Simulation summary

TASK gives a V_O defect in the vicinity of the interface between Al2O3 and the In-terminated (001) surface of InP (5.8 Å into the amorphous Al2O3 from interface 1, the upper cation-terminated (001) face of InP against Al2O3, at a site bonded to 3 Al) (remark: one site in one model; one charge is only metastable; a nearby site is lower; a lower state of another sort isn't counted; not converged with the cell's size; a lower structure may be missing; the same calculation in HSE06 missed its lab check) a trap energy ET − EV for the +2/+1 transition, with respect to the InP valence band of 2.72 eV and a trap energy ET − EV for the +2/0 transition, with respect to the InP valence band of 2.20 eV.

HSE06 hybrid DFT gives an interfacial In dangling bond backed by two P and one O, with F added, in HfO2 on In-terminated InP(001) (bottom cation-terminated (001) InP/HfO2 interface #2, site 1.0 Å into InP) (remark: one site in one model; one charge is only metastable; a lower structure may be missing; the passivant also bonds to other atoms; its depth differs with its charge; this method missed its lab check) a trap energy ET − EV for the +1/0 transition, with respect to the InP valence band of -0.53 eV.